DFT results

## MgTeO4 (space group Pbcn)
r²SCAN results
ρ: 5.28 g/cm³
decomposition energy ΔE_d (compound minus competing phases): 35 meV/atom
E_coh per atom: 4.30 eV atom⁻¹

## Nb3C2 (space group R-3m)
r²SCAN results
ρ: 7.75 g/cm³
E_coh per atom: 7.54 eV atom⁻¹
density of states at the Fermi energy: 0.34 per eV per atom

## Ba4Au3Ga (space group Pmm2)
r²SCAN+rVV10 results
ρ: 7.55 g/cm³
decomposition energy ΔE_d (compound minus competing phases): 41 meV/atom
E_coh per atom: 3.57 eV atom⁻¹
density of states at the Fermi energy: 0.61 per eV per atom

## DyTiSbO6 (space group P312)
r²SCAN+rVV10 results
ρ: 6.38 g/cm³
decomposition energy ΔE_d (compound minus competing phases): 30 meV/atom

## Ho2NiSi (space group Amm2)
r²SCAN results
ρ: 8.34 g/cm³
decomposition energy ΔE_d (compound minus competing phases): 41 meV/atom
density of states at the Fermi energy: 0.67 per eV per atom

## NaC10NF14 (space group P-1)
r²SCAN results
ρ: 2.20 g/cm³
decomposition energy ΔE_d (compound minus competing phases): 296 meV/atom
E_coh per atom: 4.81 eV atom⁻¹

## Nb3S2 (space group I4/mmm)
rev-vdW-DF2 results
ρ: 6.65 g/cm³
decomposition energy ΔE_d (compound minus competing phases): 72 meV/atom
density of states at the Fermi energy: 0.43 per eV per atom

## Hf2NbC (space group R-3m)
r²SCAN results
ρ: 11.35 g/cm³
decomposition energy ΔE_d (compound minus competing phases): 157 meV/atom
E_coh per atom: 7.12 eV atom⁻¹
density of states at the Fermi energy: 0.63 per eV per atom

## SrNiIn4 (space group Cmcm)
r²SCAN results
ρ: 7.14 g/cm³
decomposition energy ΔE_d (compound minus competing phases): 16 meV/atom
E_coh per atom: 3.07 eV atom⁻¹
density of states at the Fermi energy: 0.37 per eV per atom

## CaCu2Ga2 (space group P4/nmm)
r²SCAN results
ρ: 5.85 g/cm³
decomposition energy ΔE_d (compound minus competing phases): 22 meV/atom
E_coh per atom: 3.45 eV atom⁻¹
density of states at the Fermi energy: 0.43 per eV per atom

## Bi2TeSe2 (space group Pnma)
r²SCAN+rVV10 results
ρ: 7.40 g/cm³
decomposition energy ΔE_d (compound minus competing phases): 47 meV/atom
E_coh per atom: 2.92 eV atom⁻¹
observed: Bi2TeSe2 (skippenite, R-3m): density 7.94 g/cm³ (calculated from X-ray cell)

## Ba2GeSe2S2 (space group Ama2)
r²SCAN+rVV10 results
ρ: 4.52 g/cm³
decomposition energy ΔE_d (compound minus competing phases): 31 meV/atom
E_coh per atom: 4.51 eV atom⁻¹

## Mg6MnS8 (space group Fm-3m)
r²SCAN results
ρ: 2.76 g/cm³
decomposition energy ΔE_d (compound minus competing phases): 14 meV/atom
E_coh per atom: 3.96 eV atom⁻¹

## LuSn2 (space group Cmcm)
r²SCAN results
ρ: 9.13 g/cm³
decomposition energy ΔE_d (compound minus competing phases): -24 meV/atom
E_coh per atom: 4.12 eV atom⁻¹
density of states at the Fermi energy: 0.37 per eV per atom

## HgCd2O3 (space group C2/m)
r²SCAN results
ρ: 8.89 g/cm³
decomposition energy ΔE_d (compound minus competing phases): 6 meV/atom
E_coh per atom: 2.84 eV atom⁻¹

## Y2O2Te (space group I4/mmm)
r²SCAN results
ρ: 5.84 g/cm³
decomposition energy ΔE_d (compound minus competing phases): -108 meV/atom
E_coh per atom: 6.49 eV atom⁻¹

## YWN2 (space group Pnma)
r²SCAN+rVV10 results
ρ: 10.50 g/cm³
decomposition energy ΔE_d (compound minus competing phases): -36 meV/atom
E_coh per atom: 6.90 eV atom⁻¹
density of states at the Fermi energy: 0.06 per eV per atom

## In2PbTe (space group I-42d)
HSE06+D3 results
ρ: 6.50 g/cm³
decomposition energy ΔE_d (compound minus competing phases): 197 meV/atom

## La2N (space group R-3m)
optB86b-vdW results
ρ: 6.31 g/cm³
decomposition energy ΔE_d (compound minus competing phases): 45 meV/atom
density of states at the Fermi energy: 1.14 per eV per atom

## Al2CS (space group P-3m1)
optB86b-vdW results
ρ: 2.62 g/cm³
decomposition energy ΔE_d (compound minus competing phases): -27 meV/atom

## GdCo3B2 (space group P6/mmm)
r²SCAN results
ρ: 9.06 g/cm³
decomposition energy ΔE_d (compound minus competing phases): 36 meV/atom
E_coh per atom: 5.47 eV atom⁻¹
density of states at the Fermi energy: 0.34 per eV per atom

## Rh3In2S2 (space group R-3m)
r²SCAN results
ρ: 8.01 g/cm³
decomposition energy ΔE_d (compound minus competing phases): -41 meV/atom
density of states at the Fermi energy: 0.46 per eV per atom

## RuSi2 (space group Cmce)
r²SCAN results
ρ: 6.25 g/cm³
decomposition energy ΔE_d (compound minus competing phases): -47 meV/atom
E_coh per atom: 5.78 eV atom⁻¹

## SrCaCu2O4 (space group P4/mmm)
r²SCAN+U results
ρ: 5.32 g/cm³
decomposition energy ΔE_d (compound minus competing phases): 12 meV/atom

## Heusler LaAg2In
r²SCAN results
ρ: 8.34 g/cm³
decomposition energy ΔE_d (compound minus competing phases): 16 meV/atom
density of states at the Fermi energy: 0.35 per eV per atom

## TaNb4C5 (space group Immm)
r²SCAN results
ρ: 9.06 g/cm³
decomposition energy ΔE_d (compound minus competing phases): 10 meV/atom
E_coh per atom: 7.82 eV atom⁻¹
density of states at the Fermi energy: 0.35 per eV per atom

## InHf4N3 (space group P63/mmc)
r²SCAN results
ρ: 12.79 g/cm³
decomposition energy ΔE_d (compound minus competing phases): 6 meV/atom
E_coh per atom: 6.80 eV atom⁻¹
density of states at the Fermi energy: 0.22 per eV per atom

## Pt2CdZn (space group P4/mmm)
r²SCAN results
ρ: 15.15 g/cm³
decomposition energy ΔE_d (compound minus competing phases): -4 meV/atom
E_coh per atom: 3.99 eV atom⁻¹
density of states at the Fermi energy: 0.23 per eV per atom

## NiZn4 (space group I4/m)
r²SCAN results
ρ: 8.26 g/cm³
decomposition energy ΔE_d (compound minus competing phases): 47 meV/atom
E_coh per atom: 2.23 eV atom⁻¹
density of states at the Fermi energy: 0.23 per eV per atom

## LiNbO3-type MgSnO3
r²SCAN results
ρ: 5.70 g/cm³
decomposition energy ΔE_d (compound minus competing phases): 6 meV/atom
E_coh per atom: 5.01 eV atom⁻¹

## Sc3MgIn4 (space group I4/mmm)
r²SCAN results
ρ: 5.80 g/cm³
decomposition energy ΔE_d (compound minus competing phases): 23 meV/atom
E_coh per atom: 3.40 eV atom⁻¹
density of states at the Fermi energy: 0.47 per eV per atom

## NaPd2Te3 (space group P-3m1)
r²SCAN results
ρ: 6.30 g/cm³
decomposition energy ΔE_d (compound minus competing phases): 16 meV/atom
E_coh per atom: 3.22 eV atom⁻¹
density of states at the Fermi energy: 0.02 per eV per atom